formula & space group & system & method & remark & result \\
\hline
perovskite BaSnO3 & - & (110) film at 0% biaxial strain, space group C2/m, pseudocubic axes a ≤ b & PBEsol & the same calculation in r2SCAN+rVV10 missed its lab check; its symmetry isn't settled; r2SCAN+rVV10 missed a lab check of how strain shifts anatase's soft mode & soft phonon frequency for polarization along a 123 cm^-1; soft-mode frequency along the b axis 123 cm^-1; soft-mode frequency along the c axis 124 cm^-1 \\
rearranged form of amorphous SiO2 with free OH, after adsorbing 4.1 HCl per nm² & - & removal of one surface atom as SiCl4(g), 1.45 nm² cell & rev-vdW-DF2//r2SCAN+rVV10 & not checked against measurements; a rebuilt layer, which a real surface needn't reach; an upper bound; one patch of a glass that a learned potential made & lowest-energy removal cost among the sites examined, any ligands taken off the surface 5.47 eV \\
W(110) (clean surface) & - & reaction [S]* + AlMe2(OiPr) → Me* + [S]AlMe(OiPr)* (AlMe2(OiPr) = isopropoxodimethylaluminium) at a full inhibitor layer of butanethiol (bound by BuSH → C4H9* + S* + ½ H2; 2.7 per nm²), 1.48 nm² cell & rev-vdW-DF2//r2SCAN+rVV10 & not checked against measurements & reaction energy to the adsorbed products, relative to the separated reactants 0.26 eV \\
amorphous SiBCN containing 8 atomic percent hydrogen (modeled as Si$_{28}$B$_{24}$N$_{54}$C$_{8}$H$_{10}$) & - & reaction Si-N + HF → Si-F + H-N of one molecule with one Si-N bond, at one 1.86 Å bond picked for a low transition state, with the attacked Si bonded to 3 N and 1 C, and the leaving N to 3 Si at angles of 107° and 119° to the bond & rev-vdW-DF2 on r2SCAN+rVV10 geometries & the same calculation in r2SCAN+rVV10 missed its lab check on reaction energies; the glass is a bond-switching model; this glass's gap and easiest reactions may be those of defects; the attacked bond doesn't fully break & reaction energy relative to the gas-phase molecule and the pristine glass (negative = exothermic) -1.97 eV \\
the reaction HCOOH* → HCOO* + H* on Mo(111) & - & - & harmonic transition-state theory on r2SCAN+rVV10//rev-vdW-DF2 & the same calculation in rev-vdW-DF2 missed its lab check on barriers & 200 °C forward rate constant, log10(k/s⁻¹) 8.8; 300 °C forward rate constant, log10(k/s⁻¹) 9.5; 400 °C forward rate constant, log10(k/s⁻¹) 9.9; log10(k$_{rev}$/s⁻¹) at 300 °C, per site at unit coverages -1.9; reactive sticking coefficient at 300 °C (log10) 0.0 \\
intermetallic Ru$_{2}$Al$_{3}$ & I4/mmm, tetragonal & V$_{Al}$ center, site of multiplicity 4 and symmetry 4mm & PBEsol + dilute-defect thermodynamics with r2SCAN vibrations & the same calculation in r2SCAN missed its lab check on diffusion in compounds; uses lower magnetic states in which it wasn't relaxed & log₁₀ of the thermal-equilibrium defect concentration per lattice site at 400 °C at exact stoichiometry -16.0; log10 of the equilibrium defect concentration per lattice site at 400 °C with 0.2 at.% excess Al -20.5; log10 of the equilibrium defect concentration per lattice site at 400 °C with 0.2 at.% excess Ru -11.4 \\
the reaction CHCHCHCH* → CHCHCH* + CH* on N/Ti-terminated TiN(100) & - & - & rev-vdW-DF2 & this method missed its lab check & E$_{TS}$ − E$_{IS}$, with the adsorbed reactant as initial state 1.74 eV \\
gas-phase reaction WOCl4(OH2) → WOCl4 + H2O & - & - & PBE0-D3(BJ) & - & W-O bond distance to the departing ligand in the reactant complex 2.420 angstrom; total Mayer-Wiberg bond order to the leaving ligand 0.18; relaxed force constant of the breaking bond 52 N/m; Bader charge of the leaving ligand in the reactant 0.04 e; bond snapping energy (electronic, unrelaxed fragments) 75 kJ/mol \\
the reactant complex of the gas-phase reaction MoH2Cp2 + Si(OH)2(OSiH3)2 → MoH(OSi(OH)(OSiH3)2)Cp2 + H2 & - & singlet; second reactant: a molecular model of a geminal silanol; surface modeled: silica & ωB97X-D3(BJ) & - & hydrogen–hydrogen distance for the bond formed by the reaction 1.92 angstrom; Mayer bond index for the H-H bond formed by the reaction 0.00 \\
amorphous InGaZnO4 (cooled at 3 K/ps) & - & O atom (bonded to 1 Ga and 2 Zn; 3.32 Å from the defect) at an O vacancy (charge 0; the missing O was bonded to 2 In and 1 Ga; nearest metals Ga at 1.5 Å, In at 1.8 Å, In at 2.4 Å, Zn at 3.2 Å and Zn at 3.2 Å) & r2SCAN & not checked against measurements; a learned potential made the glass; with the core hole its sign may differ & initial-state ΔBE(O 1s) vs. the O mean in the defect-free film -0.46 eV; change in the atom's initial-state O 1s binding energy on introducing the defect 0.01 eV \\
fcc Rh & - & W$_{Rh}$–V$_{Rh}$ complex, in the lowest form on its migration path & PBEsol & a rival form or path lies close; this method missed its lab check & P$_{min}$, lowest principal value of the elastic dipole tensor P$_{ij}$ (P > 0 for expansion) -5.3 eV; P$_{2}$, elastic dipole tensor eigenvalue with P$_{1}$ ≤ P$_{2}$ ≤ P$_{3}$ (positive for expansion) -5.3 eV; P$_{1}$ (elastic dipole principal values ordered P$_{1}$ ≥ P$_{2}$ ≥ P$_{3}$, positive for dilatation of the crystal) -5.1 eV \\
hydroxylated wurtzite ZnO(0001), with 5.6 bridging OH per nm² & - & reaction aniline → NHPh* + H* (by N-H scission), 1.08 nm² cell & rev-vdW-DF2//r2SCAN+rVV10 & not checked against measurements; the polar slab has an unscreened field & reaction energy to the adsorbed products, relative to the separated reactants -1.02 eV \\
calcium-doped wurtzite Zn$_{0.67}$Mg$_{0.33}$O (8.33% of cation sites) & - & stress-free, one quasi-random Zn28Mg16Ca4O48 cell, single domain & HSE06 & not checked against measurements & piezoelectric tensor element e33 1.47 C m⁻²; piezoelectric tensor element e31 -0.58 C m⁻²; piezoelectric tensor element e15 -0.41 C m⁻²; effective thin-film piezoelectric coefficient e$_{31}$,f -1.44 C m⁻² \\
bixbyite In$_{2}$O$_{3}$ & Ia$\bar{3}$, cubic & Al$_{In}$ center, S6-symmetric In site, neutral & HSE06 & - & interatomic separation r(Al-O) for the 6 O atoms closest to Al 1.99 angstrom; spring constant along the Al–O axis for each of the 6 nearest O atoms 0.6 eV/Å² \\
wurtzite AlN co-doped with Mg (16.7% of cation sites) and Ta (8.33% of cation sites) & - & (0001) film at -2% biaxial strain, one quasi-random Al36Mg8Ta4N48 cell & PBEsol & not checked against measurements & κ$_{⊥}$ (static, perpendicular to c, fixed strain) 8.82; static dielectric constant along c at fixed strain 10.50 \\
the gas-phase protolysis Ga(C2H5)3 + HCOOH → Ga(C2H5)2(HCOO) + C2H6 & - & - & ωB97X-D3(BJ) & - & interatomic distance R(Ga-O) of the newly created bond in the first product 2.06 angstrom; Mayer bond order of the new Ga-O bond in the first product 0.98; Ga Hirshfeld charge (first product) 0.52 e; newly formed H–C bond distance in product 2 1.10 angstrom; H–C Mayer bond order in the second product (new bond) 0.98 \\